Calculated properties

A (110)-oriented surface of B2 ZrRu in Pm-3m was studied in r2SCAN+rVV10, where its surface energy γ equals 2.55 J m-2.
antiperovskite Li3OI was studied in r2SCAN meta-GGA, where its heat of formation equals -1.62 eV per atom.
Within DFT (PBEsol), 4 µm of 3C-AlGaN2, doped to 1e16 cm⁻³ is found to have an energy relative to the constituent binaries of 16.0 meV atom⁻¹.
Within r2SCAN meta-GGA, B2 PdBe is found to have a net magnetization of 0.00 μB per atom.
Within r2SCAN meta-GGA, P-containing Si(001) at +2% strain in equilibrium with a reservoir of As at Δμ = −0.38 eV is found to have a γ_surf of 0.880 J m-2, a chemical potential for surface clearing of -0.917 eV, a mean surface stress of 1.98 N/m and a distance to the nearest phase transition of 0.51 eV.
Within r2SCAN meta-GGA, a (0001)-oriented surface of rhombohedral LiCuTa2S4 in R-3m is found to have a surface energy γ of 0.66 J m-2.
Within our DFT code (r2SCAN), GaAs–GaP alloy (50% GaP) doped with Zn to 10^18.25 cm⁻³, grown at 550 °C, anion share 0.57 and a hydrogen partial pressure of 10^−1 bar, with a post-growth anneal at 550 °C (remark: an upper limit) is found to have a base-10 logarithm of the compensating charge per cubic centimeter of 12.
Within r2SCAN+rVV10, K3WP3 in P213 is found to have a ρ_calc of 3.12 g/cc, an E_compound − E_competing phases of 405 meV atom⁻¹ and an atomisation energy per atom of 3.25 eV per atom.
Within r2SCAN meta-GGA, tetragonal Li2TiF6 (lithium hexafluorotitanate) in P42/mnm is found to have an optical dielectric constant calculated with r2SCAN of 2.37.
1300 °C-grown diamond (C) B-doped to 10^19.7 cm⁻³ was studied in VASP (PBEsol with hybrid band edges), where its log10 of the hole concentration in cm⁻³ equals 17.65, its common logarithm of the solubility per cubic centimeter equals 18.87 and its thermodynamic supersaturation equals 0.433 eV.
Within r2SCAN meta-GGA, a (111)-oriented surface of cubic Li2CdPb in F-43m is found to have a surface energy γ of 0.48 J m-2.
A (101)-oriented surface of tetragonal SrPdO2 in P4/mmm was studied in r2SCAN meta-GGA, where its surface energy γ equals 1.21 J m-2.